Calculated properties

We ran DFT-r2SCAN on Rh3Nb2Mg [No. 123] and found that its formation energy is -0.49 eV per atom.
When InBN2 [No. 115] is calculated with DFT-r2SCAN (remark: doubtful: the cell and its end members may not have kept one structure), the energy of mixing from BN and InN in the F-43m structure is 639.0 meV/atom.
We ran MACE-MPA-0 (machine-learned potential) on L12 TiCo3 [Pm-3m] (+0.75% biaxial strain in the (001) plane) and found that its lowest optical phonon at the zone centre (negative if imaginary) is 151.4 cm⁻¹.
When Al2InGa4N7 [No. 160] is calculated with PET-MAD-S 1.6 (machine-learned potential), the bulk modulus is 244 GPa.
We ran DFT-r2SCAN on GeInF5 [No. 15] (on the lattice of GeBiF5) and found that its lowest optical phonon at the zone centre (negative if imaginary) is -65.18 cm⁻¹, its mean electronic relative permittivity is 2.407 and its long-wavelength refractive index (mean over directions) is 1.552.
When Al4Ru5Ti [No. 123] is calculated with PET-MAD-S 1.6 (machine-learned potential), the shear modulus (Hill average) is 101.7 GPa, the Young's modulus (Hill average) is 260.4 GPa, the elastic constant C11 is 326.6 GPa, the elastic constant C12 is 134.6 GPa, the elastic constant C13 is 131.4 GPa and the elastic constant C33 is 333.3 GPa.
When Sn3NbS8 [No. 164] is calculated with rVV10 (remark: without LO-TO splitting), the highest zone-center phonon is 322 cm⁻¹.
We ran r2SCAN+SOC on CuCaSb [No. 129] and found that its density of states within about 0.4 eV of the Fermi level is 0.123 states/eV per atom.
We ran DFT (LDA) on MoVN [P3m1] and found that its formation energy is -0.95 eV per atom.
When InSeO3F [No. 11] is calculated with HSEsol+SOC, the hole mass (harmonic mean over directions) is 1.400 m_e.
We ran DFT (LDA) on NiPt4Co [No. 123] (+0.75% uniaxial strain along [100]) and found that its computed band gap is 0.00 eV.
When TiWSi3C5 [No. 156] (-0.8% uniaxial strain along [11-20]) is calculated with SevenNet-l3i5 (machine-learned potential), the lowest optical phonon at the zone centre (negative if imaginary) is 54.52 cm⁻¹.